Simulation summary

Formula; Space group; Method; Remark; net magnetization [μ_B/atom]
monoclinic Zn₃Te₂Se; Cc, #9; r2SCAN+rVV10; -; 0.00
rhombohedral MgPtAl₂O₆; R3, #146; r²SCAN; -; 0.00
TaCoAl; Imma; r²SCAN; the magnetic order is undecided; 0.46
triclinic Li₂Ca₉BiNi₄Si₈O₃₂; P1, #1; r²SCAN; the magnetic order is undecided; 0.12